Compound & Symmetry & Functional & Remark & Formation energy [eV per atom] \\
\hline
CaLi2SiTe4 & I-42m & HSE & doubtful: it includes the strain energy of another functional's geometry & -0.91 \\